{"compound": "trigonal LiHfS2", "space_group": "P-3m1, trigonal", "method": "r2SCAN+rVV10, from the optical spectrum", "plasma energy of the free electrons [eV]": 4.59}
{"compound": "monoclinic CaPbO2", "space_group": "C2/c, monoclinic", "method": "r2SCAN, of the electrons alone, at long wavelengths", "refractive index": 2.423, "birefringence": 0.176}
{"compound": "trigonal In2GeSiO6", "space_group": "P312, trigonal", "method": "a calculation of effective masses (r2SCAN on HSE06's structure, without spin-orbit coupling)", "distance from the holes' edge to the other spin's [eV]": 0.00}
{"compound": "rhombohedral Li9Cu5Si5", "space_group": "R3m, rhombohedral", "method": "DFT-r2SCAN", "width of the clear window above the lowest plasmon [eV]": 0.00, "width of the hyperbolic range of photon energy [eV]": 0.00, "chroma C*": 43, "lightness L*": 53, "redness a*": 40, "yellowness b*": -14}
{"compound": "hexagonal SiP2O7 (silicon diphosphate)", "space_group": "P6_3/m, hexagonal", "method": "DFT-r2SCAN", "net moment [μB/atom]": 0.00}
{"compound": "tetragonal Sr2In5Al", "space_group": "P4/mmm, tetragonal", "method": "DFT-r2SCAN", "share of sunlight that a flat surface absorbs [%]": 18, "plasmonic quality −ε1/ε2 at 532 nm": 2.00, "reflectance at 532 nm [%]": 82, "transmittance of daylight through a film 10 nm thick [%]": 25, "contrast of the reflectance between polarisations at 532 nm [points]": 0}
{"compound": "rhombohedral LiInO2 (lithium indate)", "space_group": "R-3m, rhombohedral", "method": "DFT-HSE06", "net moment [μB/atom]": 0.00}
{"compound": "Ba2ZrSnO6", "space_group": "Fm-3m", "method": "an independent-particle absorption spectrum (r2SCAN, shifted to G0W0's gap)", "remark": "by direct transitions alone, 0.45 eV above the indirect gap", "photon energy at which absorption reaches 1 per μm [eV]": 6.84}